Computed values

ordered Mg<sub>0.5</sub>Cd<sub>0.5</sub>HfO<sub>3</sub> (Amm2) by r²SCAN+D3(BJ) (remark: doubtful: the cell and its end members may not have kept one structure) -> mixing enthalpy with respect to Cmcm CdHfO<sub>3</sub> and Cmcm MgHfO<sub>3</sub> 8.195 meV per atom